Simulation summary

At the r2SCAN meta-GGA level, WCo₆Al₅ [#65] shows a largest spin moment within a sphere of 1.05 μB.

According to r2SCAN+rVV10, C₁₈H₁₀Cl₆N₄ [#15] has an electrons per atom (filled shells, Cl 3p) of 5.1 and a band centre from the valence band top (filled shells, Cl 3p) of -3.45 eV.